Calculated properties

According to HSE06-D3(BJ)//r2SCAN+rVV10, the etch step (*Ge)(*Si)GeCl2 + H(g) → (*Ge)GeHCl2 + *Si• (H• breaking the Ge-Si back bond, from the Ge side; once the site has reacted with 1 Cl2) on Si0.5Ge0.5(100)(2×1) with two Cl per dimer (one on each atom) (at a site with one Ge that starts bonded to Cl at 2.18, Cl at 2.27, Si at 2.44 and Ge at 2.52 Å, whose 2.44 Å bond breaks, 1.22 nm² cell) (remark: includes the strain of a crowded layer; its k-points omit Γ, so the gap may be too wide; one random arrangement of the alloy) has a theoretical band gap of the thin slab before the reaction step, including surface states of 1.84 eV, an E_HOMO (slab, before reaction, vs. vacuum) of -6.55 eV, a vacuum-aligned LUMO level of the starting slab of -4.70 eV, a theoretical band gap of the thin slab at the transition state, including surface states of 1.80 eV and a theoretical bandgap of the thin slab with surface states in the adsorbed-product configuration of 1.16 eV.
At the HSE06 level, a V_O–2H complex near the a-Al2O3/β-Ga2O3(-201) interface (at a depth of 0.7 Å in amorphous Al2O3 from interface 2) (remark: one site in one model; a metastable level; the passivant doesn't stay bonded at the defect; its depth differs with its charge; this method missed its lab check) shows a (+4/+3) defect level above E_V of β-Ga2O3 of 3.61 eV and a (+3/+2) defect level above E_V of β-Ga2O3 of 2.39 eV.